Computed values

According to r²SCAN, Y4IrAg3 [P4/mmm, no. 123] has a width of hyperbolic range of 0.00 eV and a mean interband ε2 from 800 to 2500 nm of 23.

According to r²SCAN, Ta2VB6 [P6/mmm, no. 191] has a width of hyperbolic range of 0.00 eV and a mean interband ε2 from 800 to 2500 nm of 47.

At the r²SCAN level, Ca6Al2N [I4/mmm, no. 139] shows a width of hyperbolic range of 0.00 eV and a mean interband ε2 from 800 to 2500 nm of 4.6.

According to r²SCAN, Sc3AgGa2 [P4/mmm, no. 123] has a width of hyperbolic range of 0.00 eV and a mean interband ε2 from 800 to 2500 nm of 32.

At the r²SCAN level, Sr2Au4AlGe3 [P-4m2, no. 115] shows a width of hyperbolic range of 0.00 eV and a mean interband ε2 from 800 to 2500 nm of 27.

According to r²SCAN, Sc5RuRh4 [P4/mmm, no. 123] has a width of hyperbolic range of 0.00 eV and a mean interband ε2 from 800 to 2500 nm of 45.

According to r²SCAN, Pd3AuB [C2/m] has a width of hyperbolic range of 0.00 eV and a mean interband ε2 from 800 to 2500 nm of 31.

At the r²SCAN level, ErZn3 [Pnma, no. 62] shows a width of hyperbolic range of 0.00 eV and a mean interband ε2 from 800 to 2500 nm of 39.

According to r²SCAN, Ca3Ag2Au [Cmmm, no. 65] has a width of hyperbolic range of 0.00 eV and a mean interband ε2 from 800 to 2500 nm of 6.2.

According to r²SCAN+rVV10, Y6AsP2Te3 [C2/m, no. 12] has a width of hyperbolic range of 0.51 eV and a mean interband ε2 from 800 to 2500 nm of 3.2.

At the r²SCAN level, AgAl6 [P-1, no. 2] shows a width of hyperbolic range of 0.00 eV and a mean interband ε2 from 800 to 2500 nm of 56.

According to r²SCAN, Sc2Mg2Ag3 [R-3m] has a width of hyperbolic range of 0.00 eV and a mean interband ε2 from 800 to 2500 nm of 43.

At the r²SCAN level, ThPtAl [P-62m] shows a width of hyperbolic range of 0.00 eV and a mean interband ε2 from 800 to 2500 nm of 32.

At the r²SCAN level, Ba2ScPt4Ga3 [P-4m2, no. 115] shows a width of hyperbolic range of 0.00 eV and a mean interband ε2 from 800 to 2500 nm of 38.

At the r²SCAN level, BaNiCuSi [P-3m1, no. 164] shows a width of hyperbolic range of 0.04 eV and a mean interband ε2 from 800 to 2500 nm of 18.

According to r²SCAN, Ba2Mg3Ga [R-3m, no. 166] has a width of hyperbolic range of 0.00 eV and a mean interband ε2 from 800 to 2500 nm of 40.

At the r²SCAN level, LaY3 [P-6m2, no. 187] shows a width of hyperbolic range of 0.00 eV and a mean interband ε2 from 800 to 2500 nm of 32.

According to r²SCAN, Ti4ZnGeC2 [P-6m2, no. 187] has a width of hyperbolic range of 0.00 eV and a mean interband ε2 from 800 to 2500 nm of 38.

At the r²SCAN level, La4RhSi [C2/c] shows a width of hyperbolic range of 0.00 eV and a mean interband ε2 from 800 to 2500 nm of 41.

At the r²SCAN level, La2Pd3PtGe4 [P-4m2, no. 115] shows a width of hyperbolic range of 0.00 eV and a mean interband ε2 from 800 to 2500 nm of 33.

According to r²SCAN, MgPtSi [Pnma, no. 62] has a width of hyperbolic range of 0.00 eV and a mean interband ε2 from 800 to 2500 nm of 39.

According to r²SCAN, Sr3Zn8In3 [Immm, no. 71] has a width of hyperbolic range of 0.00 eV and a mean interband ε2 from 800 to 2500 nm of 51.

At the r²SCAN level, SrLa2 [P-3m1, no. 164] shows a width of hyperbolic range of 0.00 eV and a mean interband ε2 from 800 to 2500 nm of 36.

At the r²SCAN level, MgRh4Zn8 [I4/mmm, no. 139] shows a width of hyperbolic range of 0.00 eV and a mean interband ε2 from 800 to 2500 nm of 14.